First-principles data

r²SCAN+rVV10 predicts that monoclinic Ba6Se3I2 [C2/m, no. 12] has an electrons per atom (filled shells, Ba 5p) of 6.0, a band centre from the Fermi level (filled shells, Ba 5p) of -14.87 eV, an electrons per atom (filled shells, Se 4p) of 5.4, a band centre from the Fermi level (filled shells, Se 4p) of -3.80 eV, an electrons per atom (filled shells, I 5p) of 5.7 and a band centre from the Fermi level (filled shells, I 5p) of -5.55 eV.